First-principles data

r²SCAN run on C15 Laves phase TaV₂, (1 1 1) slab finished: surface energy γ = 2.9 J m⁻²